Computed values

silicon vacancy close to the interface between a SiO2 overlayer and 4H-SiC(1-100), on the 4H-SiC side, 5.5 Å from interface 1, site with 4 C nearest neighbors
functional: TASK
remark: one site in one model; one charge is only metastable; the same calculation in HSE06 missed its lab check
transition level above valence band of 4H-SiC (-3/-4): 3.02 eV